[PBE0-D3(BJ)//ωB97X-D3(BJ)] gas-phase abstraction Ru(EtCp)(dmpd) + OH → Ru(cyclo[C(CH2CH2)CHCHCHCH])(dmpd) + H2O, dmpd: 2,4-dimethylpentadienyl (remark: the same calculation in ωB97M-V missed its lab check on transition metals' reaction enthalpies): enthalpy of reaction at 298 K = -16.6 kJ/mol
[r2SCAN-D4//PBE0-D3(BJ)] gas-phase reaction Mo(NMe2)4 → MoH(NMe2)3 + MeN=CH2 (remark: not checked against measurements; a ground state's spin is unsure): reaction enthalpy at 298 K = 171.0 kJ/mol
[r2SCAN-D4//PBE0-D3(BJ)] gas-phase reaction In(NEtMe)3 → In(NHMe)(NEtMe)2 + C2H4 (remark: not checked against measurements): reaction enthalpy at 298 K = 85.0 kJ/mol
[r2SCAN-D4//ωB97X-D3(BJ) (ωB97X-V for some structures)] gas-phase oxidative addition MoCp(CO)(NO) + CH3CH2I → Mo(C2H5)CpI(CO)(NO) (remark: the same calculation in ωB97M-V missed its lab check on transition metals' reaction enthalpies): enthalpy of reaction at 298 K = -165.1 kJ/mol
[r2SCAN-D4//PBE0-D3(BJ)] gas-phase reaction ZnBr2 → ZnBr + Br: reaction enthalpy at 298 K = 371.0 kJ/mol
[PBE0-D3(BJ)] the gas-phase reaction Sc(OMe)3 + NH3 → Sc(NH2)(OMe)2 + MeOH (remark: not checked against measurements): reaction enthalpy at 298 K = 72.3 kJ/mol, ΔS_rxn at 298 K and 1 bar = 13 J/(mol K)
[CCSD(T)//PBE0-D3(BJ)] gas-phase reaction CH3C(CH2)NCH2 → CH3CCH2 + CH2N (remark: not checked against measurements): reaction enthalpy at 298 K = 354.1 kJ/mol
[r2SCAN-D4//PBE0-D3(BJ)] the gas-phase reaction SiH3(OiPr) → SiH2 + iPrOH (remark: not checked against measurements): reaction enthalpy at 298 K = 330.8 kJ/mol
[CCSD(T)//ωB97X-D3(BJ)] homogeneous gas-phase silylation step SiH3N(CH3)2 + SiH2Cl2 → SiH3SiHCl2 + HN(CH3)2 (remark: not checked against measurements): enthalpy of reaction at 298 K = 51.2 kJ/mol
[ωB97M-V//ωB97X-D3(BJ)] reaction of SiCl4 with CH3CH(CH3)OH to form SiCl3OCH(CH3)2 and HCl in the gas phase: enthalpy of reaction at 298 K = -34.2 kJ/mol, ΔrG(100 °C, 1 bar) = -27.0 kJ/mol, ΔrG(200 °C, 1 bar) = -24.2 kJ/mol, ΔrG(300 °C, 1 bar) = -21.3 kJ/mol, ΔrG(400 °C, 1 bar) = -18.4 kJ/mol
[CCSD(T)//PBE0-D3(BJ)] gas-phase reaction BMe2(NHMe) → BHMe2 + HN=CH2 (remark: not checked against measurements): reaction enthalpy at 298 K = 241.2 kJ/mol
[ωB97M-V//ωB97X-D3(BJ)] the gas-phase reaction Ru(chd)(CO)2 + Si(NH2)4 → RuH(NHSi(NH2)3)(chd)(CO)2, second reactant: a molecular model of an amino group; surface modeled: silicon nitride; chd: 1,3-cyclohexadiene (remark: not checked against measurements; a species has a lower, rearranged form; the path may end in a higher isomer of the product): enthalpy of reaction at 298 K = 19.3 kJ/mol, ΔrG(100 °C, 1 bar) = 88.6 kJ/mol, ΔrG(200 °C, 1 bar) = 107.9 kJ/mol, ΔrG(300 °C, 1 bar) = 127.1 kJ/mol, ΔrG(400 °C, 1 bar) = 146.2 kJ/mol
[CCSD(T)//PBE0-D3(BJ)] the gas-phase reaction Al(CH3CH(CH2)CH3)2Cp → Al(CH3CH(CH2)CH3)2 + Cp (remark: not checked against measurements): reaction enthalpy at 298 K = 338.9 kJ/mol
[ωB97M(2)//PBE0-D3(BJ)] gas-phase reaction NiI2 + NH3 → NiI(NH2) + HI (remark: not checked against measurements): reaction enthalpy at 298 K = 105.1 kJ/mol
[PBE0-D3(BJ)//ωB97X-D3(BJ)] gas-phase metathesis [Pt(acac)2] + AlH3 → [PtH(acac)] + AlH2(acac), acac: acetylacetonate (remark: not checked against measurements): enthalpy of reaction at 298 K = -94.2 kJ/mol
[ωB97M-V//PBE0-D3(BJ)] gas-phase reaction SiF2(CH3)2 → SiF(CH2)(CH3) + HF (remark: not checked against measurements): reaction enthalpy at 298 K = 393.1 kJ/mol